DFT results

According to r2SCAN, Ga₈As₇P (F4̄3m, No. 216) has a shear elastic modulus of 48.9 GPa, a Young's modulus E of 120 GPa, a ν of 0.23, a density ρ of 5.15 g/cm^3, an inverse volume compressibility of 74.2 GPa and an elastic anisotropy (universal index) of 0.42.

At the r2SCAN level, La₂O₂(O₂) (Immm, No. 71) shows a shear elastic modulus of 28.2 GPa, a Young's modulus E of 77.1 GPa, a ν of 0.37, a density ρ of 5.73 g/cm^3, an inverse volume compressibility of 94.6 GPa and an elastic anisotropy (universal index) of 7.6.